{"formula": "hexagonal gallium nitride", "case": "P_N-B_Ga, charge +1, spin 1/2, about Cs symmetry, nucleus: Ga with 3 N at 1.92 to 1.93 Å and 1 P at 2.26 Å, 2.26 Å from the atom with the most spin", "xc": "r2SCAN on HSE06 geometries", "remark": "this charge is never the stable one; the isotropic part lacks core polarization; in a test radical the isotropic part was over 25% off the all-electron value", "⁶⁹Ga isotropic hyperfine coupling [MHz]": -42.3, "⁶⁹Ga anisotropic hyperfine parameter b (A∥ = a + 2b) [MHz]": 2.21}